r2SCAN meta-GGA predicts that Au5Mn2Sb (space group No. 139) has a DOS within ~0.2 eV of EF of 0.364 states/eV per atom and a maximum atom-resolved spin moment of 4.316 μ_B.
HSEsol predicts that BiInNiPd3 (space group No. 156) has a DOS within ~0.2 eV of EF of 0.409 states/eV per atom.
DFT (PBEsol) gives Mo3Nb5 (space group No. 123) (-1.6% uniaxial deformation along [001]) a DOS within ~0.2 eV of EF of 0.775 states/eV per atom, a total energy per atom referenced to zero strain of 4.138 meV/atom and an axial stress under uniaxial loading (tensile positive) of -4.872 GPa.
r2SCAN+D3(BJ)-ATM+SOC predicts that C4HfMoTi2 (space group No. 12) has a DOS within ~0.2 eV of EF of 0.321 states/eV per atom.
r2SCAN-L gives Ca2Au4AgSn3 (space group P-4m2) a DOS within ~0.2 eV of EF of 0.432 states/eV per atom.
r2SCAN meta-GGA gives NbB2 (niobium diboride) (space group No. 166) a DOS within ~0.2 eV of EF of 0.116 states/eV per atom.
DFT (PBEsol) gives CeNi (space group No. 63) (+0.5% uniaxial deformation along [010]) a DOS within ~0.2 eV of EF of 2.178 states/eV per atom, an average Fermi velocity of 1.642 10⁵ m/s, a total energy per atom referenced to zero strain of 0.020 meV/atom and an axial stress under uniaxial loading (tensile positive) of 0.148 GPa.
DFT-LDA predicts that MoNbTe6Ti (space group No. 156) has a DOS within ~0.2 eV of EF of 0.536 states/eV per atom.
r2SCAN+rVV10 predicts that Cd2MgPd5 (space group No. 139) has a DOS within ~0.2 eV of EF of 0.211 states/eV per atom.
r2SCAN meta-GGA gives NbAu (space group P4/mmm) (+1% biaxial strain in the (001) plane) a DOS within ~0.2 eV of EF of 0.706 states/eV per atom, an average Fermi velocity of 5.788 10⁵ m/s, a total energy per atom referenced to zero strain of 2.036 meV/atom and a mean in-plane stress σ∥ (positive = tensile) of 2.193 GPa.
TM gives Bi-IV (space group Cmce) (-3% uniaxial strain along [010]) a DOS within ~0.2 eV of EF of 0.559 states/eV per atom.
rSCAN gives CoN (cobalt mononitride) (space group No. 186) a DOS within ~0.2 eV of EF of 0.626 states/eV per atom and an average Fermi velocity of 4.570 10⁵ m/s.